{"formula": "Y₃Sb₂Se", "sg": "Immm", "xc": "LDA", "remark": "doubtful: it includes the strain energy of another functional's geometry", "heat of formation [eV per atom]": -1.44}
{"formula": "Cu₂DyLaSi₂", "sg": "P3̄m1", "xc": "PBEsol", "heat of formation [eV per atom]": -0.65}
{"formula": "W₃VS₃Se₅", "sg": "P3m1", "xc": "rev-vdW-DF2", "heat of formation [eV per atom]": -0.72}
{"formula": "SnB2VO6", "sg": "R-3", "xc": "r2SCAN", "heat of formation [eV per atom]": -2.30}
{"formula": "K₃SeO₄F", "sg": "I4/mcm", "xc": "vdW-DF2", "remark": "doubtful: it includes the strain energy of another functional's geometry", "heat of formation [eV per atom]": -1.85}
{"formula": "PbCuF₆", "sg": "P3̄1c", "xc": "r2SCAN", "heat of formation [eV per atom]": -1.97}
{"formula": "ordered Ta₀.₅Nb₀.₅C", "sg": "P2/m", "case": "P2/m order", "xc": "r2SCAN", "heat of formation [eV per atom]": -0.72}
{"formula": "NbMoS4", "sg": "R3m", "xc": "optB88-vdW", "remark": "doubtful: it includes the strain energy of another functional's geometry", "heat of formation [eV per atom]": -1.22}
{"formula": "Ga₃Pu", "sg": "Pm3̄m", "xc": "PBEsol", "heat of formation [eV per atom]": -0.53}
{"formula": "ordered Hf₀.₅Ti₀.₅Se₂", "sg": "C2/m", "xc": "rev-vdW-DF2", "heat of formation [eV per atom]": -1.23}
{"formula": "Mg5SnSTeSe4", "sg": "Cm", "xc": "PBEsol", "heat of formation [eV per atom]": -1.04}
{"formula": "ZrTeFI", "sg": "P1", "xc": "LDA", "remark": "doubtful: it includes the strain energy of another functional's geometry", "heat of formation [eV per atom]": -1.98}
{"formula": "Ag3Sn2", "sg": "C2/m", "xc": "HSE06", "heat of formation [eV per atom]": 0.12}
{"formula": "In₃Cu₂Ag₄Au₃", "sg": "P3m1", "xc": "r2SCAN", "heat of formation [eV per atom]": 0.05}
{"formula": "Ni₂Pt₄VTa", "sg": "C222", "xc": "PBEsol", "heat of formation [eV per atom]": -0.52}
{"formula": "ordered Ti₃Te₀.₅S₀.₅", "sg": "Amm2", "case": "Amm2 order with 67% unlike pairs", "xc": "r2SCAN", "heat of formation [eV per atom]": -0.62}
{"formula": "Ag₂TeBr₆", "sg": "R3̄", "xc": "TM", "remark": "doubtful: it includes the strain energy of another functional's geometry", "heat of formation [eV per atom]": -0.50}
{"formula": "Y4IrSe3", "sg": "Cmmm", "xc": "TM", "remark": "doubtful: it includes the strain energy of another functional's geometry", "heat of formation [eV per atom]": -1.56}
{"formula": "NiCo₄RhPt₂", "sg": "P4/mmm", "xc": "HSE06", "remark": "doubtful: it includes the strain energy of another functional's geometry", "heat of formation [eV per atom]": -0.28}
{"formula": "SbPSe", "sg": "P4/nmm", "xc": "r2SCAN", "heat of formation [eV per atom]": 0.22}
{"formula": "Al₅IrNiCo₂Ru", "sg": "Amm2", "xc": "HSE06", "heat of formation [eV per atom]": -0.79}
{"formula": "Ga₃Ni₁₂Os", "sg": "P4/mmm", "xc": "r2SCAN", "heat of formation [eV per atom]": -0.17}
{"formula": "Ni₂MgCl₆", "sg": "C2/m", "xc": "r²SCAN+rVV10", "heat of formation [eV per atom]": -1.49}
{"formula": "AuIn₃Sb₄", "sg": "P4/mmm", "xc": "r2SCAN", "heat of formation [eV per atom]": -0.04}